amorphous HfO₂ with 6.7×10¹⁴ OH/cm², HfCl4 adsorbed on a full inhibitor layer of HCOOH (bound by HCOOH + OH* → CHO2* + H2O; 6.7 per nm²), 1.19 nm² cell, gas at 10 Pa by transition-state theory on optB88-vdW//r2SCAN+rVV10 (remark: not checked against measurements; one patch of a glass that a learned potential made; with estimated vibrations) -> log10 of the equilibrium site occupancy (fraction of sites) by the intact molecule at 250 °C, neglecting reactions -3.7